{"formula": "Ga3CoY3Si2", "sg": "P-62m, #189", "xc": "DFT-r2SCAN", "V/N [Å³/atom]": 18.6}
{"formula": "ZnIr2Mg2", "sg": "P4/mbm, #127", "xc": "DFT-r2SCAN", "V/N [Å³/atom]": 16.5}
{"formula": "Rb4As2S5", "sg": "Cm", "xc": "r2SCAN+rVV10", "V/N [Å³/atom]": 32.8}
{"formula": "MgAg2F4", "sg": "Cmmm, #65", "xc": "DFT-r2SCAN", "V/N [Å³/atom]": 13.0}
{"formula": "AuCs3Se2", "sg": "R-3c, #167", "xc": "r2SCAN+rVV10", "V/N [Å³/atom]": 43.1}
{"formula": "NiFeSc2C", "sg": "P4/mmm, #123", "xc": "DFT-r2SCAN", "V/N [Å³/atom]": 14.7}
{"formula": "AlCuHf2", "sg": "P4/mmm, #123", "xc": "DFT-r2SCAN", "V/N [Å³/atom]": 17.5}
{"formula": "BaSr(CN2)Br2", "sg": "Cm", "xc": "DFT-r2SCAN", "V/N [Å³/atom]": 25.0}
{"formula": "Cs2AgAlSb2", "sg": "Ibam", "xc": "r2SCAN+rVV10", "V/N [Å³/atom]": 33.6}
{"formula": "SnNi15Fe4", "sg": "P4/mmm, #123", "xc": "DFT-r2SCAN", "V/N [Å³/atom]": 11.2}
{"formula": "Sc6CoSe5", "sg": "C2/m, #12", "xc": "DFT-r2SCAN", "V/N [Å³/atom]": 20.5}
{"formula": "V4Ba12O19", "sg": "C2/m, #12", "xc": "r2SCAN+U", "V/N [Å³/atom]": 17.9}